Simulation summary

Compound	Space group	System	Functional	Migration barrier for interstitial He along the easiest path [eV]
Mg2ZnN2	I4/mmm	ion: He, by: interstitial, directions: 1	r²SCAN (on a learned potential's structures, which DFT didn't relax again where its forces were small, with any size correction from that potential's own relaxations)	0.69